DFT results

Formula & Space group & System & Theory & Remark & Result \\
\hline
interstitial H in amorphous In2O3 (in cells of 150 atoms) & - & charge -1, as a hydroxyl whose O is bonded to In at 2.30 Å, In at 2.35 Å, In at 2.36 Å, with the next O 2.27 Å from H & r²SCAN & a learned potential made the glass; this method's wavenumbers just missed their lab check & calculated harmonic O-H stretch frequency 3602 cm^-1; d_O-H 0.973 Å; Bader charge of H 0.58 e \\
6-fold site of α-AlF$_{3}$(01$\bar{1}$2) & - & reaction Al* + 3 F* + 2 HCl(g) → Al vacancy + AlFCl2(g) + 2 HF(g) at a top Al atom (originally bonded to 6 F), 1.92 nm² cell & rev-vdW-DF2//r²SCAN+rVV10 & r2SCAN+rVV10 missed its lab check on which materials etch & net reaction energy per atom removed 5.29 eV \\
crystalline MnCl$_{2}$ & R-3m & etch reaction MnCl2(s) + PEt3(g) → MnCl2(PEt3)(g) & RPBE//r²SCAN+rVV10 & only r2SCAN+rVV10 has a lab check's verdict & net reaction energy per atom removed -0.01 eV \\
hafnium impurity at the CSL Σ9 (221)[1$\bar{1}$0] symmetric tilt boundary in fcc copper & - & substituting for Cu 1.6 Å from the boundary plane, one solute atom per 0.77 nm² & r²SCAN & this method missed its lab check & segregation energy from substitutional solution in bulk copper (negative when the solute is bound) -0.30 eV \\
amorphous InGaZnO4 (cooled at 3 K/ps) & - & O atom (bonded to 4 In; 3.82 Å from the defect) at an O vacancy holding two H (charge +2; as one H on metal and a hydroxyl; the missing O was bonded to 2 In and 2 Zn; nearest metals In at 2.1 Å, In at 2.1 Å, Zn at 2.2 Å, Zn at 2.5 Å and Ga at 3.4 Å) & HSE06 on r²SCAN geometries & such values missed their lab check; a learned potential made the glass; the sign means little, as η is near 1 & ¹⁷O quadrupolar coupling constant C_Q 1.20 MHz \\
Si–N bond cleavage in Si(CH$_{3}$)(OH)$_{2}$-NHSiH$_{3}$ (a cluster model of SiCN) by H$_{2}$F$_{3}$⁻ in aqueous solution & - & 3 further explicit waters, etchant at 1 mol/L, associative path & ωB97M-V/SMD//B3LYP-D4 & this method missed its lab check; the change with temperature is unreliable; ωB97M-V's Si-N barriers are far below those from measured etch rates & overall free-energy barrier ΔG‡ (80 °C, largest climb from the reactants or any earlier minimum) 63.2 kJ mol⁻¹; base-10 logarithm of the per-bond Eyring rate in s⁻¹ at 80 °C and an etchant concentration of 1 mol L⁻¹ 3.5 \\
H-terminated Si$_{0.5}$Ge$_{0.5}$(100)-(2×1) with one H per dimer atom & - & etch step (*Ge)(*Si)(*SiH)GeF + HF(g) + H2O(g) → (*Si)(*SiH)GeF2 + *GeH + H2O(g) (HF breaking the Ge-Ge back bond, with H2O as the proton's relay), at the Ge that starts bonded to F at 1.77, Si at 2.40, Si at 2.47 and Ge at 2.44 Å, whose 2.44 Å bond breaks, 1.22 nm² cell & r²SCAN+rVV10 & one random arrangement of the alloy & shift in the out-of-plane dipole per cell relative to the pre-step surface (positive toward vacuum, after reaction and loss of any volatile product) -0.16 e Å \\
SiH(OH)$_{2}$-H + H$_{2}$O$_{2}$ reaction (Si–H oxidation, aqueous) & - & 3 further explicit waters, etchant at 1 mol/L, an alternative to the lowest path found, multistep oxidation & r²SCAN-D4/SMD//B3LYP-D4 & this method missed its lab check & overall free-energy barrier ΔG‡ (25 °C, largest climb from the reactants or any earlier minimum) 65.7 kJ mol⁻¹ \\
interstitial H near the interface of orthorhombic Hf0.5Zr0.5O2(100) on amorphous Al2O3 & - & 3.5 Å into the amorphous Al2O3 from interface 1, bonded to 1 O at charge +1, bonded to 2 Al at charge -1 & r²SCAN & one site in one model; its depth differs with its charge; the same calculation in HSE06 missed its lab check & ε(+1/-1) above the valence band of orthorhombic-phase Hf$_{0.5}$Zr$_{0.5}$O$_{2}$ 3.31 eV \\
diffusion of subsurface O toward the Si/Ti-terminated TiSi(210) surface & - & axes b < c < a, the most weakly bound atom of an adsorbed layer of 5.1 O atoms/nm² (5 per cell), with the others left on the surface, from its most stable site up to 2.15 Å deep to that on the surface & rev-vdW-DF2 + harmonic transition-state theory & not checked against measurements; the saddle leads to a state with a displaced host atom & log₁₀[k(200 °C)/s⁻¹] 7.6; log₁₀[k(300 °C)/s⁻¹] 8.5; log₁₀[k(400 °C)/s⁻¹] 9.2 \\
elementary step SiHC(CH3)(NCH3)2* + * → SiC(CH3)(NCH3)2* + H* on Ni(111) & - & - & harmonic transition-state theory on optB88-vdW//rev-vdW-DF2 & the same calculation in rev-vdW-DF2 missed its lab check on barriers; the saddle is mainly another motion than the bond's breaking; further bonds break past the saddle & decadic logarithm of the forward rate coefficient in s⁻¹ at 200 °C 11.9; decadic logarithm of the forward rate coefficient in s⁻¹ at 300 °C 12.0; decadic logarithm of the forward rate coefficient in s⁻¹ at 400 °C 12.2; log10 k$_{b}$ (s⁻¹ per site, unit coverages) at 300 °C 11.4 \\
bimolecular gas-phase insertion step SiCl$_{2}$ + Ti(CH$_{3}$)Cl$_{3}$ → Ti(SiCl$_{2}$CH$_{3}$)Cl$_{3}$ & - & - & ωB97X-D3(BJ) & - & Ti–C bond distance (reacting bond, first reactant) 2.01 Å; Mayer bond order (MBO) of the reactive Ti–C bond in the first reactant 1.20; Hirshfeld atomic charge on titanium in reactant 1 0.45 e \\
reaction Ir(cod)(Cp)* → Ir(cyclo[CCHCHCHCH])(cod)* + H* on Ir(211) precovered with 1.6 (Cp) per nm² & - & 1.82 nm² cell, cod: 1,5-cyclooctadiene & harmonic transition-state theory on rev-vdW-DF2 & this method missed its lab check on clean surfaces' barriers; an adsorbate's ring lies on the surface, and has nearly left its metal; the barrier may be far too high, as the path may not begin at the reactant's lowest pose; may be too fast, as any rise to the separated fragments isn't counted & decadic logarithm of the forward rate coefficient in s⁻¹ at 200 °C 6.7; decadic logarithm of the forward rate coefficient in s⁻¹ at 300 °C 7.8; decadic logarithm of the forward rate coefficient in s⁻¹ at 400 °C 8.5 \\
W & Im$\bar{3}$m & random substitution of tungsten by fluorine, 6.0 per 100 lattice sites & PBEsol & many defects may have changed form on relaxing & root mean square deviation (RMSD) of atomic positions from the lattice sites 0.27 Å; largest eigenvalue of the strain tensor relative to the volume-matched perfect crystal, in any cell, accurate to within 2 points 0.1 % \\
amorphous mixed oxide of indium, gallium and zinc in the atomic proportions 2:1:3 & - & In atom (with a share of the trapped electrons; neighbours O at 2.18, 2.20, 2.27 and 2.34 Å; nearest metal Zn at 2.80 Å; 4.44 Å from the defect) at interstitial H (charge -1; as a hydroxyl; nearest metals Zn at 2.3 Å, Zn at 2.3 Å, Zn at 2.5 Å, Zn at 2.6 Å and Zn at 2.8 Å) & r²SCAN & not checked against measurements; a learned potential made the glass; metals trap two of the electrons, and in HSE06 such forms are almost never as stable as charge +1; includes a lasting rearrangement of the glass; without the cell's charged background, about 0.2 eV higher per unit of positive charge; with the core hole its sign may differ & ΔE$_{B}$(In 1s, initial state) with respect to the pristine-film In average 0.45 eV; initial-state indium 1s core-electron binding energy minus that of the same atom without the defect -0.08 eV \\
amorphous-phase GeSe & - & reaction Ge-Ge + H2S → Ge-SH + H-Ge of one molecule with one Ge-Ge bond, at one 2.59 Å bond picked for a low transition state, with the attacked Ge bonded to 3 Se and 1 Ge, and the leaving Ge to 2 Se and 2 Ge at angles of 95°, 100° and 168° to the bond & transition-state theory on r²SCAN+rVV10 & not checked against measurements; a learned potential made the glass; other bonds change too; a higher saddle may lie on the way; no tunnelling or back reaction & decadic logarithm of the kinetic prefactor in s⁻¹ with the zero-point vibrational term at 25 °C 13.8; log10 of the first-order rate constant in s⁻¹ at 400 °C for a molecule adjacent to the bond 5.1; log10 of the rate in s⁻¹, normalized per bond, at the equilibrium gas loading for 1 bar and 400 °C -3.8; decadic logarithm of the kinetic prefactor in s⁻¹ with the zero-point vibrational term at 400 °C 12.9; log10 of the first-order rate constant in s⁻¹ at 900 °C for a molecule adjacent to the bond 8.2; log10 of the rate in s⁻¹, normalized per bond, at the equilibrium gas loading for 1 bar and 900 °C 0.0 \\
single Cl atom inserted into amorphous Ru$_{80}$P$_{20}$ & - & mean over cells, without zero-point energy & RPBE on rescaled r²SCAN geometries & not checked against measurements; a most stable site has a host atom moved to another place, and a lower one may have been missed; a site's energy may be too low, if the glass itself settled; a learned potential made the glass & solution energy per atom at the most stable site relative to Cl$_{2}$ gas 2.02 eV \\
BCl$_{3}$ adsorbed on the clean β-Si$_{3}$N$_{4}$(10$\bar{1}$0) surface & - & coverage 0.76 per nm², intact & rev-vdW-DF2//r²SCAN+rVV10 & not checked against measurements; at best metastable, as a reacted form is lower in r2SCAN+rVV10; a bond of the surface opens & adsorption energy (negative if bound) -1.07 eV \\
α-cristobalite SiO$_{2}$(101) surface with 4.9 single silanols/nm² & - & etch step (*O)3SiF + HCl(g) + NH3(g) → (*O)2SiClF + *OH + NH3(g) (HCl breaking the Si-O back bond, with NH3 as the proton's relay), 1.63 nm² cell & RPBE//r²SCAN+rVV10 & r2SCAN+rVV10 missed its lab check on barriers; a higher saddle may lie on the way; the product is barely a minimum; the saddle covers only a later part of the step; the saddle covers only part of the step & energy barrier for the back reaction from the adsorbed product complex 0.08 eV \\
sixth transition state in the aqueous cleavage of the Si-O bond of Si(NH2)2(OH)-OSiH3 (a cluster model of silicon oxynitride) by H3PO4 with H3O⁺ & - & 3 further explicit waters, etchant at 1 mol/L, its parts already together, associative path; at this point: H transfer & B3LYP-D4/C-PCM & - & distance between the central Si and the leaving O 1.730 Å; abs(ν$_{imag}$) 469 cm^-1 \\
pristine (111) facet of Rh & - & ordered monolayer of the carboxylic acid C12H24O2 (R-COOH → RCOO* + ½ H2, R = undecyl), 5.36 molecules per nm², 1 per cell & optB88-vdW on rev-vdW-DF2 geometries & this kind of calculation missed its lab check; such changes were mostly too negative; noisy by about 0.05 eV & ΔΦ -1.71 eV \\
HfO$_{2}$ with an interfacial layer of SiO$_{2}$ on Si$_{0.75}$Ge$_{0.25}$(001) strained to match silicon & - & Si atom (bonded to 1 H at 1.48 Å, 2 Si at 2.32 to 2.33 Å and 1 Ge at 2.38 Å; bonded to the added H; 1.6 Å into the Si0.75Ge0.25 from the Si0.75Ge0.25/SiO2 interface at the channel's upper face) at a Si vacancy with added 2 H (charge 0; 2.5 Å into the Si0.75Ge0.25 from the Si0.75Ge0.25/SiO2 interface at the channel's upper face) in a stack & PBEsol ΔSCF on HSE06 geometries & atoms' shifts narrowly missed their lab check; one small model of the interface; the alloy is an ordered stand-in; the frozen core made Si's shifts 12% too large in test molecules & Si 2p binding energy minus its average over interior sites of the Si$_{0.75}$Ge$_{0.25}$ without the defect -0.19 eV; silicon 2p chemical shift excluding final-state screening, referred to the average photoemission line inside the Si$_{0.75}$Ge$_{0.25}$ without the defect -0.43 eV; final-state contribution to the Si 2p binding-energy shift relative to the mean line inside defect-free Si$_{0.75}$Ge$_{0.25}$ 0.24 eV \\
HCl on Al-terminated Al$_{3}$Ta(110) with 8.6 Cl atoms per nm² preadsorbed & - & 1.4 nm² cell & rev-vdW-DF2 & the surface itself rearranges; the layer has a lower arrangement that the search missed; may include a further rebuilding of the surface & net Bader charge of the adsorbate -0.03 e; adsorption-induced work function change 0.20 eV; highest unscaled harmonic adsorbate frequency ω$_{max}$ 2609 cm^-1 \\
pseudomorphic Al$_{0.25}$Ga$_{0.75}$N/GaN(0001) & - & N atom (bonded to 4 Ga at 1.88 to 1.98 Å; 3.2 Å from the defect's centre; 1.6 Å into the GaN from the interface at the Ga face (0001) of GaN) at an N vacancy with added F (charge +2; 1.6 Å into the GaN from the interface at the Ga face (0001) of GaN) in a stack & HSE06 & one small model of the interface; the alloy is an ordered stand-in & ground-state N partial charge from intrinsic atomic orbitals -0.85 e \\
reaction Co(iPr-dad)2* → Co(CH3CH(CH3)NCHCNCH(CH3)CH3)(iPr-dad)* + H* on Co/Si-terminated CoSi(100) precovered with 5.1 Cl per nm² & - & 1.56 nm² cell, iPr-dad: 1,4-diisopropyl-1,4-diazabutadiene & RPBE//rev-vdW-DF2 & the barrier may be far too high, as the path may not begin at the reactant's lowest pose; it binds differently on the clean surface & TS energy shift, covered minus clean surface, gas-referenced 1.08 eV \\
Ru substituting for Si at the coincidence interface of tetragonal WSi2(110) with Si-terminated 3C-SiC(111) & - & one solute atom per 0.71 nm², matched at 4:9 surface cells, rotated by 0.2°, SiC strained by -1.7% and -2.5% & RPBE & the same calculation in r2SCAN missed its lab check; an idealized interface, with no sites tried inside the SiC & change in ideal work of separation per segregant atom, Rice-Wang thermodynamic model, segregant on the WSi$_{2}$ fracture surface (negative if embrittling) -0.43 eV \\
a-In-Zn-O (cation ratio In:Zn = 1:2) & - & O atom (bonded to 2 In and 2 Zn; 3.29 Å from the defect) at an O vacancy (charge 0; the missing O was bonded to 3 Zn; nearest metals Zn at 1.5 Å, Zn at 1.7 Å, Zn at 1.7 Å, Zn at 2.9 Å and Zn at 3.2 Å) & r²SCAN & such values missed their lab check; a learned potential made the glass & ¹⁷O quadrupolar coupling constant C_Q -2.21 MHz; quadrupolar asymmetry 0.65 \\
diffusion of the pair of substitutional Ti and a vacancy on Al sites along the coincidence interface of Al3Sc(111) with Ta-terminated WC-type TaN(0001) & - & matched at 1:4 surface cells, rotated by 0°, TaN strained by -1.6% and -1.6% & PBEsol & the same calculation in r2SCAN missed its lab check; an idealized interface; not relaxed in its magnetic state & migration barrier along [10$\bar{1}$] 1.70 eV; migration barrier along [$\bar{1}$2$\bar{1}$] 1.70 eV; lowest-direction migration energy relative to bulk 0.60 eV; migration barrier in the easiest direction minus the bulk's, plus the segregation energy 0.72 eV \\
a-Ga-Zn-O (cation ratio Ga:Zn = 1:1) & - & O atom (bonded to 2 Ga and 1 Zn; 3.21 Å from the defect) at interstitial H (charge -1; as a hydroxyl; nearest metals Ga at 2.4 Å, Ga at 2.6 Å, Zn at 2.7 Å, Ga at 2.8 Å and Ga at 2.8 Å) & HSE06 on r²SCAN geometries & such values missed their lab check; a learned potential made the glass; metals trap two of the electrons & ¹⁷O quadrupolar coupling constant C_Q 6.00 MHz \\
interstitial H in amorphous In-Ga-Zn oxide (In:Ga:Zn = 1:2:1) & - & 171-atom sample no. 3, Fermi level at the conduction band minimum, against ½H2 & HISS & a learned potential made the glass; not checked against measurements & E$_{form}$ at the most stable site (OH beside 2 trapped e⁻, q = -1) 0.17 eV \\
GaAs & - & interstitial As, net spin 0 μB at charge +1 and 1 μB at charge 0, in a metastable form at charge +1 & HSE06 & such values missed their lab check & relaxation energy in charge state +1, from the equilibrium geometry of charge state 0 0.17 eV; Huang–Rhys S of the final charge state +1 after a vertical transition at the geometry of charge state 0 14; effective phonon frequency ħΩ for charge state +1 in the +1/0 configuration coordinate diagram 11 meV; relaxation energy in charge state 0, from the equilibrium geometry of charge state +1 0.18 eV; Huang–Rhys S of the final charge state 0 after a vertical transition at the geometry of charge state +1 14; effective phonon frequency ħΩ for charge state 0 in the +1/0 configuration coordinate diagram 12 meV \\
acetic acid adsorbed on zinc-blende ZnS(110), with one H2S for each top Zn, a third of them split into SH and H & - & coverage 0.82 per nm², intact & r²SCAN+rVV10 & - & adsorption-induced deformation energy of the surface 0.14 eV; deformation energy of the adsorbate 0.06 eV; interaction term of the adsorption energy, with adsorbate and surface in their deformed geometries -0.91 eV; change in nonlocal dispersion energy on adsorption -0.20 eV \\